Calculated properties

La2RhAg [R-3m] by DFT (r2SCAN) → λ at the reflectance dip 420 nm, reflectivity at the dip wavelength 44 %
ordered Ba0.25Sr0.5Ca0.25In [R-3m] by DFT (r2SCAN) → λ at the reflectance dip 520 nm, reflectivity at the dip wavelength 58 %